anatase TiO2 with 1 Er for Ti and 1 Ta for Ti in 8 formula units, lowest arrangement found, stress-free, space group P1
functional: r2SCAN+rVV10
remark: not checked against measurements
average Ti bond length: 1.940 Å
shortest Ti bond length: 1.802 Å
Ti-site ECoN: 5.7
maximum Ti displacement from the ideal position: 0.27 Å
average Er bond length: 2.186 Å
shortest Er bond length: 2.116 Å

the aqueous cleavage of the Si-N bond of Si(OSiH3)2(OH)-NHSiH3 (a cluster model of silicon oxynitride) by water, 3 further explicit waters, in pure water, associative path
functional: PBE0-D3(BJ)/SMD//B3LYP-D4
remark: this method missed its lab check; ωB97M-V's Si-N barriers are far below those from measured etch rates
activation free energy at 25 °C (largest rise from the reactants or any earlier minimum): 76.5 kJ mol⁻¹
per-bond log10 TST rate (rate in s⁻¹) in water alone at T = 25 °C: -0.6

cobalt aluminide (CoAl) (Pm-3m), substrate-free layer, 0.8 nm thick, parallel to the (110) plane, 4 layers of atoms, upper face decorated with ordered fluorine adatoms at an areal density of 8.9 nm⁻²
functional: r2SCAN on rescaled PBEsol geometries
remark: not checked against measurements
adsorption energy per F atom relative to ½ F2 (negative = bound, no ZPE): -3.90 eV

amorphous SiO2 with 4.1 OH per nm², reaction O-H* + HfCp(NMe2)3 → O-Hf(C5H5)(NMe2)2* + HNMe2 (HfCp(NMe2)3 = (cyclopentadienyl)tris(dimethylamido)hafnium), 1.45 nm² cell
functional: optB88-vdW//r2SCAN+rVV10
remark: r2SCAN+rVV10 missed its lab check on barriers; one patch of a glass that a learned potential made; the slab has a lower form
transition-state energy relative to the separated reactants: -1.90 eV
largest step barrier relative to a minimum on the path: 0.22 eV

amorphous In-Ga-Zn-O (In:Ga:Zn = 5:1:3), O atom (bonded to 1 In, 1 Ga and 2 Zn; 3.20 Å from the defect) at an O vacancy holding two H (charge +2; as one H on metal and a hydroxyl; the missing O was bonded to 3 In and 1 Ga; nearest metals Ga at 1.8 Å, In at 2.3 Å, In at 2.3 Å, In at 2.3 Å and In at 3.5 Å)
functional: r2SCAN
remark: not checked against measurements; a learned potential made the glass; without the cell's charged background, about 0.2 eV higher per unit of positive charge; with the core hole its sign may differ
initial-state O 1s core-level binding energy shift relative to the O average in the defect-free film: 0.53 eV
initial-state O 1s core-level binding energy shift relative to the same atom in the defect-free structure: 0.15 eV

EtCOOH adsorbed on hydroxylated monoclinic ZrO2(-111), with 4.5 bridging OH per nm², coverage 0.75 per nm², intact
functional: r2SCAN+rVV10
remark: at best metastable, as a reacted form is lower in r2SCAN+rVV10; a bond of the surface opens
E_def,surf: 0.60 eV
adsorbate preparation energy: 0.60 eV
interaction energy of adsorbate and substrate frozen in their adsorbed geometries: -2.74 eV
adsorption energy contribution from nonlocal vdW correlation: -0.30 eV

wurtzite GaN with Zn on 8.33% of the cation sites and Si on 8.33% of the cation sites, (0001) film at +2% biaxial strain, one quasi-random Ga40Zn4Si4N48 cell
functional: r2SCAN
remark: the same calculation in HSE06 missed its lab check
computed bandgap energy (counting any defect levels): 1.90 eV

non-crystalline Ga2O3, Ga atom (bonded to 5 O; 3.75 Å from the defect) at an O vacancy (charge 0; the missing O was bonded to 3 Ga; nearest metals Ga at 1.3 Å, Ga at 1.7 Å, Ga at 3.0 Å, Ga at 3.2 Å and Ga at 3.3 Å)
functional: LAK on r2SCAN geometries
remark: such values missed their lab check; a learned potential made the glass; includes a lasting rearrangement of the glass
⁷¹Ga quadrupolar coupling constant C_Q: -17.3 MHz

gaseous NbF, name: niobium monofluoride
functional: ωB97X-D3(BJ)
Nb–F interatomic distance: 1.885 Å

amorphous In-Ga-Zn-O (In:Ga:Zn = 1:3:2), Zn atom (bonded to 4 O; 2.54 Å from the defect) at interstitial H (charge -1; as a hydroxyl; nearest metals Ga at 2.4 Å, Zn at 2.5 Å, Zn at 2.5 Å, Zn at 2.7 Å and Ga at 2.7 Å)
functional: LAK on r2SCAN geometries
remark: such values missed their lab check; a learned potential made the glass; metals trap two of the electrons, and in HSE06 such forms are almost never as stable as charge +1; includes a lasting rearrangement of the glass
QCC C_Q for Zn-67: 24.0 MHz

amorphous InGaZnO4 with a low mass density of 5.24 g cm⁻³, O atom (bonded to 1 In and 3 Zn; 3.11 Å from the defect) at an O vacancy holding one H (charge -1; as H on metal; the missing O was bonded to 2 In and 2 Zn; nearest metals Zn at 2.1 Å, In at 2.2 Å, In at 2.3 Å, Zn at 2.3 Å and Ga at 3.4 Å)
functional: r2SCAN
remark: such values missed their lab check; a learned potential made the glass; it may ionize in a larger cell; metals trap two of the electrons, and in HSE06 such forms are almost never as stable as charge +1
¹⁷O C_Q: 2.18 MHz
asymmetry parameter of the nuclear quadrupole interaction: 0.79

β-Si3N4 (P63/m), Au on Si's site, charge 0, spin 1/2, about C1 symmetry, nucleus: N with 2 Si at 1.68 to 1.70 Å and 1 Au at 1.95 Å, 3.27 Å from the atom with the most spin
functional: HSE06
remark: the ground state is unsure
¹⁴N HFC principal value A_ii (lowest in magnitude): -1.18 MHz
¹⁴N A-tensor eigenvalue of intermediate magnitude: 1.48 MHz
¹⁴N hyperfine A-tensor eigenvalue with the largest absolute value: 15.5 MHz
core spin-polarisation contribution to the ¹⁴N Fermi contact term: -3.55 MHz

gas-phase reaction Hf(SiCl3)(NMe2)3 → Hf(NMe2)3 + SiCl3
functional: ωB97M-V//PBE0-D3(BJ)
remark: not checked against measurements
enthalpy of bond dissociation at 298 K: 348.3 kJ mol⁻¹
reaction free energy at 298 K and 1 bar: 291 kJ mol⁻¹
reaction free energy at 500 K and 1 bar: 249 kJ mol⁻¹
reaction free energy at 700 K and 1 bar: 208 kJ mol⁻¹

pristine Mo(110), C atom (in CO; bonded to O, and to 3 Mo of the surface) of the adsorbed product of the step Mo(CO)6 → Mo(CO)5* + CO*, θ = 0.89 nm⁻²
functional: r2SCAN+rVV10
remark: the product may have lower forms
d(C–O): 1.27 Å
shortest C–Mo bond length to the surface: 1.97 Å
max. C-Mo bond length (adsorbate-substrate): 2.34 Å
height relative to the topmost heavy atom of the surface before adsorption: 1.4 Å

gaseous TaOI2, name: diiodooxotantalum
functional: binary-encounter-Bethe (BEB) theory on Hartree-Fock orbitals with an ωB97M-V threshold
remark: not checked against measurements; Hartree-Fock's electronic state may differ from DFT's
electron-impact ionisation rate coefficient for Maxwellian electrons at kT = 2 eV: 5.6e-16 m³/s
electron-impact ionisation rate coefficient for Maxwellian electrons at kT = 3 eV: 4.4e-15 m³/s
electron-impact ionisation rate coefficient for Maxwellian electrons at kT = 5 eV: 2.7e-14 m³/s
electron-impact ionisation rate coefficient for Maxwellian electrons at kT = 10 eV: 1.2e-13 m³/s

gas-phase negative ion formation via e⁻ + HfHF3 → HfF3 + H⁻
functional: ωB97M-V//ωB97X-D3(BJ)
remark: not checked against measurements
0 K thermochemical threshold energy: 2.69 eV

zinc-blende GeSi, yttrium replacing silicon (Y_Si), ordered structure, charge state +1, off-center Y, free-carrier scattering neglected, defect concentration 1 × 10²⁰ cm⁻³
functional: HSE06 (partly with r2SCAN force constants) + T-matrix and Boltzmann transport
remark: the same calculation in r2SCAN missed its lab check on dopants that give free carriers; rough, as its electronic state depends on the k-points; the real, disordered material conducts heat much less well
phonon thermal conductivity at 300 K with mean free paths limited to 20 nm by boundary scattering: 6.47 W m⁻¹ K⁻¹
phonon thermal conductivity at 300 K with mean free paths limited to 100 nm by boundary scattering: 11.1 W m⁻¹ K⁻¹
phonon thermal conductivity at 300 K with mean free paths limited to 1000 nm by boundary scattering: 16.3 W m⁻¹ K⁻¹

Ta_4/TaC(100) (clean surface), prior to any reaction with the substrate
functional: RPBE
remark: the same calculation in r2SCAN+rVV10 missed its lab check
energy of the heaped or upright form less the flat-lying form: 2.77 eV

clean Si(100)-p(2×2) buckled-dimer surface after addition of 8.5 F atoms per nm², recoil ejection of SiF2 from the surface, surface-normal impulse toward the vacuum on all of SiF2, linked to the slab by 2 Si–Si bonds, its Si located 1.49 Å below the uppermost atom, 1.18 nm² cell at 0 K
functional: HSE06 on r2SCAN geometries
remark: the same calculation in r2SCAN missed its lab check on differences between elements' cohesive energies
energy to remove a neutral SiF2 fragment to infinity without any relaxation: 3.33 eV

gaseous TaI4
functional: ωB97X-D3(BJ)
μ: 0.01 D

surface reaction Si(CH3)3(N(CH3)2)(ads) → Si(CH3)3(ads) + N(CH3)2(ads) on W(110)
functional: harmonic transition-state theory on RPBE//rev-vdW-DF2
remark: only an estimate, as no saddle converged; the reactant is unbound in this method, so this means little
log10(k_1/s⁻¹), forward step, T = 200 °C: 2.2
log10(k_1/s⁻¹), forward step, T = 300 °C: 4.0
log10(k_1/s⁻¹), forward step, T = 400 °C: 5.2

V_O near the SiO2/Si0.75Ge0.25(001) interface, Si0.75Ge0.25 strained to Si, 2.7 Å from interface 1 in a-SiO2, coordinated by 2 Si
functional: TASK
remark: one site in one model; shallow levels aren't counted
charge state stable throughout the band gap of Si0.75Ge0.25: 0.00 e

decomposition of adsorbed Ta(CH3CH(CH2)CH3)I4 into adsorbed TaI4 and adsorbed CH3CH(CH2)CH3 on the Al-terminated (110) surface of Al3Ta
functional: r2SCAN+rVV10//rev-vdW-DF2
remark: the same calculation in rev-vdW-DF2 missed its lab check
intrinsic activation energy of the surface step, from the adsorbed reactant: 0.17 eV

a single Cu adatom at a B step (with a triangular microfacet), with Co in every second site of its edge, of Cu(111)
functional: PBEsol
remark: the same calculation in r2SCAN+rVV10 missed its lab check on metal adatoms; the added element's arrangement is assumed
adatom adsorption energy at the lower step edge, referenced to the isolated atom (negative if bound): -3.864 eV